DFT results

According to r2SCAN, MgSnSb2 (I-42d) has a fixed-lattice dE_VBM/dT at 300 K of 0.18 meV/K, a ZPR_v at fixed lattice constants of 15 meV and a VB edge energy shift ΔEv at 300 K excluding lattice expansion of 60 meV. At the r2SCAN level, Fe3Al2Si3 (P-1) shows a fixed-lattice dE_VBM/dT at 300 K of 0.08 meV/K, a ZPR_v at fixed lattice constants of 26 meV and a VB edge energy shift ΔEv at 300 K excluding lattice expansion of 39 meV. According to r2SCAN, Ge2SeS (P21/m) has a conduction band edge slope dE_c/dT at 300 K with fixed lattice parameters of -0.19 meV/K, a CBM ZPR (fixed lattice) of -33 meV and an electron–phonon renormalisation of the conduction band minimum at 300 K with fixed lattice parameters of -73 meV. At the r2SCAN level, GaAl3P4 (P-43m) shows a fixed-lattice dE_VBM/dT at 300 K of 0.18 meV/K, a ZPR_v at fixed lattice constants of 51 meV and a VB edge energy shift ΔEv at 300 K excluding lattice expansion of 85 meV. At the r2SCAN level, α-HgS shows a fixed-lattice dE_VBM/dT at 300 K of 0.22 meV/K, a ZPR_v at fixed lattice constants of 48 meV and a VB edge energy shift ΔEv at 300 K excluding lattice expansion of 98 meV. According to r2SCAN, 1T-ZrSe2 has a fixed-lattice dE_VBM/dT at 300 K of 0.01 meV/K, a ZPR_v at fixed lattice constants of 31 meV and a VB edge energy shift ΔEv at 300 K excluding lattice expansion of 25 meV. At the r2SCAN level, calcite-type CdCO3 shows a fixed-lattice dE_VBM/dT at 300 K of 0.48 meV/K, a ZPR_v at fixed lattice constants of 274 meV and a VB edge energy shift ΔEv at 300 K excluding lattice expansion of 363 meV. At the r2SCAN level, MgZnO2 (Pmc21) shows a conduction band edge slope dE_c/dT at 300 K with fixed lattice parameters of -0.21 meV/K, a CBM ZPR (fixed lattice) of -122 meV and an electron–phonon renormalisation of the conduction band minimum at 300 K with fixed lattice parameters of -158 meV. According to r2SCAN, α-Ge has a conduction band edge slope dE_c/dT at 300 K with fixed lattice parameters of -0.07 meV/K, a CBM ZPR (fixed lattice) of -7 meV and an electron–phonon renormalisation of the conduction band minimum at 300 K with fixed lattice parameters of -24 meV. At the r2SCAN level, Hf3GeO8 (I-42m) shows a conduction band edge slope dE_c/dT at 300 K with fixed lattice parameters of -0.45 meV/K, a CBM ZPR (fixed lattice) of -260 meV and an electron–phonon renormalisation of the conduction band minimum at 300 K with fixed lattice parameters of -334 meV. At the r2SCAN level, BiGaO3 (Pcca) shows a fixed-lattice dE_VBM/dT at 300 K of 0.33 meV/K, a ZPR_v at fixed lattice constants of 183 meV and a VB edge energy shift ΔEv at 300 K excluding lattice expansion of 240 meV. According to r2SCAN, In2AsP (I-42d) has a fixed-lattice dE_VBM/dT at 300 K of 0.13 meV/K, a ZPR_v at fixed lattice constants of 20 meV and a VB edge energy shift ΔEv at 300 K excluding lattice expansion of 50 meV. According to r2SCAN, rock-salt SrO (Fm-3m) has a fixed-lattice dE_VBM/dT at 300 K of 0.33 meV/K, a ZPR_v at fixed lattice constants of 230 meV and a VB edge energy shift ΔEv at 300 K excluding lattice expansion of 277 meV. At the r2SCAN level, wurtzite GaAs (P63mc) shows a fixed-lattice dE_VBM/dT at 300 K of 0.12 meV/K, a ZPR_v at fixed lattice constants of 18 meV and a VB edge energy shift ΔEv at 300 K excluding lattice expansion of 43 meV. At the r2SCAN level, KMgBr2Cl (P21/m) shows a fixed-lattice dE_VBM/dT at 300 K of 1.03 meV/K, a ZPR_v at fixed lattice constants of 297 meV and a VB edge energy shift ΔEv at 300 K excluding lattice expansion of 516 meV. According to r2SCAN, Te2SO7 (Pmn21) has a fixed-lattice dE_VBM/dT at 300 K of 0.66 meV/K, a ZPR_v at fixed lattice constants of 267 meV and a VB edge energy shift ΔEv at 300 K excluding lattice expansion of 410 meV. According to r2SCAN, Cu2BeSnTe4 (I-4) has a conduction band edge slope dE_c/dT at 300 K with fixed lattice parameters of -0.14 meV/K, a CBM ZPR (fixed lattice) of -14 meV and an electron–phonon renormalisation of the conduction band minimum at 300 K with fixed lattice parameters of -49 meV. At the r2SCAN level, Ba2(BO3)I (P-3m1) shows a fixed-lattice dE_VBM/dT at 300 K of 0.51 meV/K, a ZPR_v at fixed lattice constants of 251 meV and a VB edge energy shift ΔEv at 300 K excluding lattice expansion of 350 meV. According to r2SCAN, β-Y2Si2O7 (C2/m) has a fixed-lattice dE_VBM/dT at 300 K of 0.66 meV/K, a ZPR_v at fixed lattice constants of 425 meV and a VB edge energy shift ΔEv at 300 K excluding lattice expansion of 530 meV. At the r2SCAN level, α-SrSiO3 shows a conduction band edge slope dE_c/dT at 300 K with fixed lattice parameters of -0.38 meV/K, a CBM ZPR (fixed lattice) of -217 meV and an electron–phonon renormalisation of the conduction band minimum at 300 K with fixed lattice parameters of -279 meV. According to r2SCAN, RbNa2SmI6 (R3) has a conduction band edge slope dE_c/dT at 300 K with fixed lattice parameters of -0.58 meV/K, a CBM ZPR (fixed lattice) of -142 meV and an electron–phonon renormalisation of the conduction band minimum at 300 K with fixed lattice parameters of -273 meV. At the r2SCAN level, BaSi6N8 (Imm2) shows a fixed-lattice dE_VBM/dT at 300 K of 0.29 meV/K, a ZPR_v at fixed lattice constants of 213 meV and a VB edge energy shift ΔEv at 300 K excluding lattice expansion of 263 meV. At the r2SCAN level, B1 PbSe shows a conduction band edge slope dE_c/dT at 300 K with fixed lattice parameters of -0.04 meV/K, a CBM ZPR (fixed lattice) of -12 meV and an electron–phonon renormalisation of the conduction band minimum at 300 K with fixed lattice parameters of -21 meV. At the r2SCAN level, beta-Ga2Se3 shows a conduction band edge slope dE_c/dT at 300 K with fixed lattice parameters of -0.33 meV/K, a CBM ZPR (fixed lattice) of -41 meV and an electron–phonon renormalisation of the conduction band minimum at 300 K with fixed lattice parameters of -117 meV. At the r2SCAN level, RaGaSiH (P3m1) shows a fixed-lattice dE_VBM/dT at 300 K of 0.15 meV/K, a ZPR_v at fixed lattice constants of 38 meV and a VB edge energy shift ΔEv at 300 K excluding lattice expansion of 67 meV. According to r2SCAN, tetragonal MgF2 has a conduction band edge slope dE_c/dT at 300 K with fixed lattice parameters of -0.45 meV/K, a CBM ZPR (fixed lattice) of -280 meV and an electron–phonon renormalisation of the conduction band minimum at 300 K with fixed lattice parameters of -348 meV. According to r2SCAN, InAlN2 (Pmc21) has a conduction band edge slope dE_c/dT at 300 K with fixed lattice parameters of -0.13 meV/K, a CBM ZPR (fixed lattice) of -74 meV and an electron–phonon renormalisation of the conduction band minimum at 300 K with fixed lattice parameters of -95 meV. According to r2SCAN, double perovskite Cs2NaScF6 (remark: The zero-point shift is larger than 1.5 eV, far beyond any that we have tested, so it's doubtful) has a fixed-lattice dE_VBM/dT at 300 K of 1.02 meV/K, a ZPR_v at fixed lattice constants of 712 meV and a VB edge energy shift ΔEv at 300 K excluding lattice expansion of 891 meV. At the r2SCAN level, stannite Cu2ZnSiTe4 (I-42m) shows a fixed-lattice dE_VBM/dT at 300 K of -0.02 meV/K, a ZPR_v at fixed lattice constants of 4 meV and a VB edge energy shift ΔEv at 300 K excluding lattice expansion of -3 meV. At the r2SCAN level, BaZr(BO3)2 (R-3) shows a fixed-lattice dE_VBM/dT at 300 K of 1.27 meV/K, a ZPR_v at fixed lattice constants of 391 meV and a VB edge energy shift ΔEv at 300 K excluding lattice expansion of 703 meV. According to r2SCAN, tetragonal PbTiO3 has a conduction band edge slope dE_c/dT at 300 K with fixed lattice parameters of -0.12 meV/K, a CBM ZPR (fixed lattice) of -157 meV and an electron–phonon renormalisation of the conduction band minimum at 300 K with fixed lattice parameters of -182 meV. At the r2SCAN level, BaP4Te2 (Pnma) shows a fixed-lattice dE_VBM/dT at 300 K of 0.23 meV/K, a ZPR_v at fixed lattice constants of 31 meV and a VB edge energy shift ΔEv at 300 K excluding lattice expansion of 84 meV.